We ran SevenNet-l3i5 (machine-learned potential) on HfZr2Ni3Al3 [Amm2] and found that its K0 is 141 GPa.
We ran CHGNet 0.3.0 (machine-learned potential) on Ni3Ti3O8 [R-3m] and found that its K0 is 140 GPa.
When NbTaN2 [Pmm2] is calculated with PET-OMAD-S (machine-learned potential), the K0 is 306 GPa.
When willemite-II Si3N4 is calculated with r2SCAN meta-GGA, the K0 is 274 GPa. Measurements on Si3N4 (phase not stated) find a bulk modulus of 235 GPa (ceramic).
When Al4Ni3Cu [Im-3m] is calculated with MACE-MPA-0 (machine-learned potential), the K0 is 163 GPa.
We ran DFT (PBE) on rh-In2O3 and found that its K0 is 150 GPa. When it is measured, the bulk modulus is 215.1 GPa (hexagonal).
When Ba4SeS3 [Pm-3m] is calculated with DFT (PBE), the K0 is 40 GPa.
We ran SevenNet-l3i5 (machine-learned potential) on Al8Ni4NbTaTi2 [Fmm2] and found that its K0 is 119 GPa.
When SnSiO4 [C2221] is calculated with DFT (PBE), the K0 is 13 GPa.
When SiGe2N4 [P21/m] is calculated with DFT (PBE), the K0 is 193 GPa.
When In3Ga2ScN6 [C2/m] is calculated with DFT (PBEsol), the K0 is 196 GPa.
When BiSbTe3 [P2/m] is calculated with PBE+D3(BJ), the K0 is 37 GPa.
When CdPbTe2 [R-3m] is calculated with PET-OMat-S (machine-learned potential), the K0 is 41 GPa.
We ran MACE-MPA-0 (machine-learned potential) on Ni9PtMn2 [P4/mmm] and found that its K0 is 194 GPa.
We ran MACE-MPA-0 (machine-learned potential) on Al6GaN7 [R3m] and found that its K0 is 197 GPa.
When WHf3O8 [P1] is calculated with SevenNet-0 (machine-learned potential), the K0 is 155 GPa.
When Al2Ga4As5P [P1] is calculated with MACE-MPA-0 (machine-learned potential), the K0 is 76 GPa.
We ran DFT (PBE) on Ti2PBr [P-6m2] and found that its K0 is 91 GPa.
We ran PET-OMAD-S+D3(BJ) (machine-learned potential) on In3AlSb4 [P-43m] and found that its K0 is 50 GPa.
When Sb4Se3S3 [P2/m] is calculated with PBE+D3(BJ), the K0 is 39 GPa.
We ran PET-MAD-S 1.6 (machine-learned potential) on rock-salt SnTe [Fm-3m] and found that its K0 is 38 GPa. When it is measured, the bulk modulus is 45.7 GPa (cubic, single crystal, 80 K, from single-crystal elastic constants).
We ran DFT (PBEsol) on TiZrSrBaO6 [Pmmm] and found that its K0 is 171 GPa.
When PtPdGeSi [Pmc21] is calculated with DFT (PBE), the K0 is 142 GPa.
When GaAl3Sb2As2 [Amm2] is calculated with DFT (PBEsol), the K0 is 61 GPa.
We ran PET-OMat-S (machine-learned potential) on Na6ZnSe3S [P63mc] and found that its K0 is 26 GPa.
When Ga4PAs2Sb [Pmm2] is calculated with DFT (PBEsol), the K0 is 68 GPa.
We ran MACE-MPA-0 (machine-learned potential) on BiKO3 [R-3] and found that its K0 is 45 GPa.
When rock-salt NaCl is calculated with DFT (PBE), the K0 is 24 GPa. As measured, it has a bulk modulus of 23.8 GPa (302 K, ultrasonic).
We ran DFT (PBE) on W3Nb [Fm-3m] and found that its K0 is 270 GPa.
When InGa2Al3P6 [Cm] is calculated with PET-MAD-S 1.6 (machine-learned potential), the K0 is 77 GPa.
We ran SevenNet-l3i5 (machine-learned potential) on MoTiP2 [Imm2] and found that its K0 is 165 GPa.
We ran DFT (PBE) on Ga3AlH12 [R-3m] and found that its K0 is 32 GPa.